compound, symmetry, theory, result
tetragonal TaCo4Zn3, I4/mmm, r2SCAN meta-GGA, "electrons per atom (filled shells, Ta 5d) 4.3; band centre from the Fermi level (filled shells, Ta 5d) -2.90 eV; electrons per atom (filled shells, Co 3d) 8.0; band centre from the Fermi level (filled shells, Co 3d) -2.02 eV; electrons per atom (filled shells, Zn 3d) 9.9; band centre from the Fermi level (filled shells, Zn 3d) -7.22 eV"
Sc2NiPdSb2, Pm, r2SCAN meta-GGA, "electrons per atom (filled shells, Sc 3d) 1.9; band centre from the valence band top (filled shells, Sc 3d) -2.53 eV; electrons per atom (filled shells, Ni 3d) 8.9; band centre from the valence band top (filled shells, Ni 3d) -2.33 eV; electrons per atom (filled shells, Pd 4d) 9.3; band centre from the valence band top (filled shells, Pd 4d) -4.16 eV"
orthorhombic Sr3Rh8B6, Fmmm, r2SCAN meta-GGA, "electrons per atom (filled shells, Rh 4d) 8.3; band centre from the Fermi level (filled shells, Rh 4d) -3.11 eV; electrons per atom (filled shells, B 2p) 2.4; band centre from the Fermi level (filled shells, B 2p) -3.93 eV"
monoclinic Sc3CuGe3, C2/m, r2SCAN meta-GGA, "electrons per atom (filled shells, Sc 3d) 1.9; band centre from the Fermi level (filled shells, Sc 3d) -1.97 eV; electrons per atom (filled shells, Cu 3d) 9.7; band centre from the Fermi level (filled shells, Cu 3d) -3.92 eV; electrons per atom (filled shells, Ge 4s) 1.4; band centre from the Fermi level (filled shells, Ge 4s) -9.16 eV"